DFT results

Within CAM-B3LYP+SOC, C4Br2F6Te (#15) (at p = 3 GPa) is found to have a calculated direct gap Eg,dir of 6.115 eV.
In the lab, Ga0.5In0.5P (alloy, F-43m) shows a band gap of 1.9 eV (298 K, direct, random alloy (disordered Ga/In)). InGaP2 (indium gallium phosphide) (#156) was studied in SCAN, where its calculated direct gap Eg,dir equals 0.932 eV.
Ca2ScBiO6 (calcium scandium bismuth oxide) (#225) (in the Sr2ScBiO6 lattice) was studied in HSE06, where its calculated direct gap Eg,dir equals 3.860 eV.
Within r2SCAN, Al2ZnSiN4 (#6) is found to have a calculated direct gap Eg,dir of 3.007 eV.